Computed values

[PBEsol] monoclinic Hg2PbBi5 in Cm, +0.8% (010) biaxial strain: longest distance from Hg to its first shell of neighbours = 3.907 Å, strain normal to the (010) plane = -1.132 %
[PBEsol] tetragonal Pd6NiAu in P4/mmm, ferromagnetic (001) sheets with alternating magnetization: density of states within about 0.4 eV of the Fermi level = 1.468 states/eV per atom, largest spin moment on one atom = 0.830 μB, energy relative to the ferromagnetic start = 10.60 meV per Ni atom
[PBEsol] orthorhombic TlPS3 in Immm: onset of strong absorption (10 per μm) = 2.529 eV, reflectance at 589 nm = 28.22 %, refractive index at 589 nm = 3.252, extinction coefficient at 589 nm = 0.210, refractive index at 193 nm = 2.013, extinction coefficient at 193 nm = 1.648
[HSE06] cubic ordered SrZr0.5Hf0.5O3 in Fm-3m: mean electron effective mass = 0.48 m_e
[r2SCAN] monoclinic Ca3RuO6 in C2/m, same cell size and shape as Ba3RuO6 (remark: doubtful: a control may not isolate what it is meant to, or may not be quite as described): density of states within about 0.2 eV of the Fermi level = 0.375 states/eV per atom
[HSE06] rhombohedral ordered Mg0.8Zn0.2S in R3m: computed band gap = 3.90 eV
[PBEsol+DMFT] NaMnO2 in P2/c, +1.5% uniaxial strain along [001], other dimensions held: largest lasting moment of a d shell in the paramagnet = 3.893 μB, largest instantaneous moment of a d shell = 3.972 μB
[PBEsol] monoclinic NiAu2CuSn4 in C2/m: computed band gap = 0.00 eV
[PBEsol] monoclinic ordered Hf0.5Ti0.5SnS4 in C2/m: volume = 22.0 Å³/atom
[PBEsol] Heusler VCo2Ga: net magnetic moment = 0.50 μB/atom; vs expt.: saturation moment per atom = 0.48 μB (L2_1 Heusler)
[LDA] trigonal Ca2OF2 in P-3m1 (remark: doubtful): hole mass (harmonic mean over directions) = 2.264 m_e
[PBEsol] tetragonal NpRh2Ge2 in I4/mmm: density of states within about 0.2 eV of the Fermi level = 1.828 states/eV per atom, spin polarisation near the Fermi level = 75.10 %, largest spin moment on one atom = 3.631 μB